| Crystal | Space group | Theory | Energy of formation [eV per atom] |
|---|---|---|---|
| trigonal Ir2O6Ra | P-31m | r2SCAN | -1.39 |
| trigonal CaO3Sr2 | P-3m1 | r²SCAN+rVV10 | -3.10 |